[PET-OMat-S+D3(BJ) (machine-learned potential)] BiSbSe2Te (R3m): formation energy = -0.28 eV/atom
[MACE-MPA-0 (machine-learned potential)] GeSiS4 (I-4) (remark: without LO-TO splitting): highest zone-center phonon frequency = 450 cm-1
[DFT (r2SCAN)] SbFeO₂F₂ (C2/c), 6 GPa: net magnetic moment = 0.00 μB/atom
[MACE-MPA-0 (machine-learned potential)] Mn4CdO8 (C2/m): shear modulus (Hill average) = 28.97 GPa, Young's modulus (Hill average) = 78.80 GPa, Poisson's ratio (Hill average) = 0.360, longitudinal speed of sound in a polycrystal = 5.460 km/s, transverse speed of sound in a polycrystal = 2.554 km/s, elastic Debye temperature = 361.9 K
[B3LYP] ordered ZrS₀.₅Se₁.₅ (P3m1): calculated band gap = 1.29 eV
[DFT-LDA] rhombohedral GeTe (remark: without LO-TO splitting): highest zone-center phonon frequency = 139 cm-1; vs expt.: highest zone-centre phonon 122 cm⁻¹ (rhombohedral, A1 mode, Raman)
[DFT-LDA] α-WO₃ (P4/nmm), biaxial ε_∥ = +1.6%, (001) plane: strain normal to the (001) plane = -1.090 %
[DFT (PBEsol)] VSiO₄ (I4₁md): net magnetic moment = 0.17 μB/atom
[DFT (r2SCAN)] Li₃VF₆ (P2₁/c): largest spin moment on one atom = 1.860 μB
[DFT (r2SCAN)] Y2Ni8GaAl (Cmmm): density of states within about 0.4 eV of the Fermi level = 0.619 states/eV per atom
[HSE06@PBE] alarsite (AlAsO₄): calculated smallest direct gap = 5.738 eV
[PBE+D3(BJ)] SC16 GaAs, (111) in-plane biaxial strain of +3%, no out-of-plane cell relaxation: calculated band gap = 0.00 eV; vs expt.: unstrained GaAs (F-43m): band gap 1.43 eV (bulk)
[DFT (PBE)] InAl2GaSe6, sheet: hole mass (harmonic mean over directions) = 0.503 m_e
[DFT (r2SCAN)] TiTaC₂ (P2/m), uniaxial strain ∥ [001]: +0.75%: longest distance from Ti to its first shell of neighbours = 2.228 Å, mean transverse strain = -0.162 %
[PW91] In₂O₃ (R3m): calculated smallest direct gap = 0.746 eV; vs expt.: In2O3 (cubic, Ia-3): band gap 2.8 eV
[CHGNet 0.3.0 (machine-learned potential)] ordered Cd₀.₅Hg₀.₅Br₂, atomically thin sheet, uniaxially strained in-plane by +3.2%, normal to a shortest lattice vector, remaining dimensions unchanged (remark: doubtful: it relaxed to a cell whose proportions differ from the given one's by over 8%): energy relative to the unstrained cell = 0.745 meV/atom, uniaxial stress, positive in tension = 0.137 N/m